DFT results

| Compound | System | Method | Remark | Result |
|---|---|---|---|---|
| the aqueous equilibrium [Sc(HO2)(H2O)5]²⁺ + HO2⁻ ⇌ [Sc(HO2)2(H2O)4]⁺ + H2O | ligand, in any protonation state: peroxide | PBE0-D3(BJ)/SMD//B3LYP-D4 with no outer waters | the same calculation in ωB97M-V/SMD missed its lab check; the method's mean absolute error on like measurements is 8.8 log units | log10 K_assoc at T = 25 °C 14.9 |
| [Co(H₂O)₆]³⁺ + HO₂⁻ ⇌ [Co(HO₂)(H₂O)₅]²⁺ + H₂O in water | ligand, in any protonation state: peroxide | PBE0-D3(BJ)/SMD//B3LYP-D4 with 12 explicit outer waters | the same calculation in ωB97M-V/SMD missed its lab check; the method's mean absolute error on like measurements is 2.2 log units; a ligand is largely a radical, so the oxidation state is only formal | log10 K_assoc at T = 25 °C 22.5 |
| the aqueous equilibrium [Ag(NH2OH)(H2O)3]⁺ + NH2OH ⇌ [Ag(NH2OH)2(H2O)]⁺ + 2 H2O | ligand, in any protonation state: hydroxylamine | PBE0-D3(BJ)/SMD//B3LYP-D4 with no outer waters | the same calculation in ωB97M-V/SMD missed its lab check; the method's mean absolute error on like measurements is 8.8 log units | log10 K_assoc at T = 25 °C 5.0 |
| reaction [In(H₂O)₆]³⁺ + C₁₀H₈N₂ ⇌ [In(C₁₀H₈N₂)(H₂O)₄]³⁺ + 2 H₂O in aqueous solution | ligand, in any protonation state: 2,2′-bipyridine | PBE0-D3(BJ)/SMD//B3LYP-D4 with no outer waters | the same calculation in ωB97M-V/SMD missed its lab check; the method's mean absolute error on like measurements is 8.8 log units | log10 K_assoc at T = 25 °C 13.8 |
| the aqueous equilibrium [Zn(H2O)6]²⁺ + NO2⁻ ⇌ [Zn(NO2)(H2O)4]⁺ + 2 H2O | ligand, in any protonation state: nitrite | DLPNO-CCSD(T)/CBS//B3LYP-D4 plus ωB97M-V/SMD solvation with no outer waters | the same calculation in ωB97M-V/SMD missed its lab check; the method's mean absolute error on like measurements is 9.5 log units | log10 K_assoc at T = 25 °C 5.9 |
| [Ga(H₂O)₆]^3+ + C₂H₃N₃ <=> [Ga(C₂H₃N₃)(H₂O)₅]^3+ + H₂O (aqueous) | ligand, in any protonation state: 1,2,4-triazole | ωB97M-V/SMD//B3LYP-D4 with 12 explicit outer waters | this method missed its lab check; the method's mean absolute error on like measurements is 1.8 log units | log10 K_assoc at T = 25 °C 3.7; standard reaction free energy ΔG° at 25 °C -21.1 kJ/mol |
| the aqueous equilibrium [Ni(NO3)2(H2O)4] + NO3⁻ ⇌ [Ni(NO3)3(H2O)3]⁻ + H2O | ligand, in any protonation state: nitrate | r2SCAN-D4/SMD//B3LYP-D4 with 12 explicit outer waters | the same calculation in ωB97M-V/SMD missed its lab check; the method's mean absolute error on like measurements is 1.9 log units | log10 K_assoc at T = 25 °C -1.0 |
| [Co(H₂O)₆]³⁺ + C₃H₃N₂⁻ ⇌ [Co(C₃H₃N₂)(H₂O)₅]²⁺ + H₂O in water | ligand, in any protonation state: imidazole | r2SCAN-D4/SMD//B3LYP-D4 with 12 explicit outer waters | the same calculation in ωB97M-V/SMD missed its lab check; the method's mean absolute error on like measurements is 1.9 log units; a ligand is largely a radical, so the oxidation state is only formal | log10 K_assoc at T = 25 °C 7.9 |
| the aqueous equilibrium [Mn(H2O)6]²⁺ + NO3⁻ ⇌ [Mn(NO3)(H2O)5]⁺ + H2O | ligand, in any protonation state: nitrate | ωB97M-V/SMD//B3LYP-D4 with no outer waters | this method missed its lab check; the method's mean absolute error on like measurements is 8.1 log units | log10 K_assoc at T = 25 °C 1.5; standard reaction free energy ΔG° at 25 °C -8.5 kJ/mol |
| [In(NH₃)(H₂O)₅]^3+ + NH₃ <=> [In(NH₃)₂(H₂O)₄]^3+ + H₂O (aqueous) | - | r2SCAN-D4/SMD//B3LYP-D4 with 12 explicit outer waters | the same calculation in ωB97M-V/SMD missed its lab check; the method's mean absolute error on like measurements is 1.9 log units | log10 K_assoc at T = 25 °C 2.0 |
| reaction [Fe(CN)(H₂O)₅]²⁺ + CN⁻ ⇌ [Fe(CN)₂(H₂O)₄]⁺ + H₂O in aqueous solution | ligand, in any protonation state: cyanide | r2SCAN-D4/SMD//B3LYP-D4 with no outer waters | the same calculation in ωB97M-V/SMD missed its lab check; the method's mean absolute error on like measurements is 8.8 log units | log10 K_assoc at T = 25 °C 12.8 |
| aqueous equilibrium [Ce(H2O)9]⁴⁺ + C2O4²⁻ ⇌ [Ce(C2O4)(H2O)6]²⁺ + 3 H2O | ligand, in any protonation state: oxalate | ωB97M-V/SMD//B3LYP-D4 with no outer waters | this method missed its lab check; the method's mean absolute error on like measurements is 8.1 log units | log10 K_assoc at T = 25 °C 26.8; standard reaction free energy ΔG° at 25 °C -153.0 kJ/mol |